Calculated properties

DFT-HSE06 run on α-quartz SiO2 [P3221], Ga on Si's site next to P on Si's site, charge -1, spin 1/2, about C1 symmetry, nucleus: Si with 4 O at 1.61 to 1.62 Å, 3.03 Å from the atom with the most spin (remark: this charge is never the stable one; the isotropic part lacks core polarization) finished: isotropic ²⁹Si hyperfine coupling a = 2.81 MHz, axial ²⁹Si hyperfine coupling b (A∥ = a + 2b) = -1.18 MHz
RPBE//rev-vdW-DF2 run on adsorbed CHCHCHCHCC on Si-terminated tetragonal WSi2(112) (remark: the same calculation in rev-vdW-DF2 missed its lab check; the surface itself rearranges) finished: formation energy (against CH4(g) and H2(g)) = 8.74 eV
LAK ΔSCF on r²SCAN geometries run on a-In–Ga–Zn–O with cation ratio In:Ga:Zn = 10:1:1, O atom (of a hydroxyl; neighbours In at 2.23 Å (which has 6 O), In at 2.35 Å (6 O), In at 2.41 Å (6 O); H at 0.971 Å; 0.97 Å from the defect) at interstitial H (charge +1; as a hydroxyl; nearest metals In at 2.5 Å, In at 2.6 Å, In at 2.6 Å, In at 2.9 Å and In at 3.1 Å) (remark: a learned potential made the glass; without the cell's charged background, about 0.2 eV higher per unit of positive charge) finished: core-level O 1s binding-energy shift (relative to its element's mean in the defect-free film) = 1.63 eV
LAK on r²SCAN geometries run on a-InGaO (In:Ga = 2:1), O atom (bonded to 2 In and 1 Ga; 3.04 Å from the defect) at an O vacancy (charge +2; the missing O was bonded to 3 In and 1 Ga; nearest metals In at 2.1 Å, Ga at 2.1 Å, In at 2.4 Å, In at 2.7 Å and Ga at 3.1 Å) (remark: such values missed their lab check; a learned potential made the glass) finished: quadrupole coupling C_Q of ¹⁷O = 4.02 MHz
r²SCAN+rVV10 run on organosilicate glass (SiCOH) with two methyl groups to three Si (modelled as Si27C18O45H54), reaction Si-O + NH3 → Si-NH2 + H-O of one molecule with one Si-O bond, at one 1.63 Å bond picked as typical, with the attacked Si bonded to 3 O and 1 C, and the leaving O to 2 Si at an angle of 148° to the bond (remark: not checked against measurements; the glass is a bond-switching model) finished: energy of the molecule beside the bond before it reacts (relative to the free gas and the empty glass) = -0.20 eV
DFT-PBEsol run on Mn_Si substitutional defect at the (110) twin boundary in MnP-type NiSi, area per solute atom of 0.68 nm² (remark: not checked against measurements) finished: segregation energy from a substitutional site in bulk NiSi (negative if bound) (most stable site) = -0.81 eV
CCSD(T)//ωB97X-D3(BJ) run on gas-phase dissociative electron attachment e⁻ + CuMe → Cu + CH3⁻ (remark: not checked against measurements) finished: thermochemical threshold energy at 0 K = 2.44 eV
transition-state theory on ωB97M-V//r²SCAN+rVV10 run on H-terminated Si(100)-(2×1) with one H per dimer atom, reaction Si-H* + Si2Cl6 → Si-Si(SiCl3)Cl2* + HCl (ligand exchange on a hydrogen-ended surface; SiCl3 = trichlorosilyl), 1.18 nm² surface cell (remark: not checked against measurements) finished: log10 of the rate constant of crossing the barrier in s⁻¹ (from the adsorbed state, 300 °C) = -4.9, log10 of the rate constant of crossing the barrier in s⁻¹ (from the adsorbed state, 400 °C) = -2.2